First-principles data

Ni on Al's site in wurtzite AlN (P63mc) (charge 0, spin 3/2, about C3v symmetry, nucleus: Al with 4 N at 1.88 to 1.90 Å, 3.08 Å from the atom with the most spin, mean of 3 alike) was studied in HSE (remark: the isotropic part lacks core polarization), where its ²⁷Al Fermi contact coupling A_iso equals -0.26 MHz and its ²⁷Al dipolar hyperfine coupling b (A_∥ = a_iso + 2b) equals 0.61 MHz.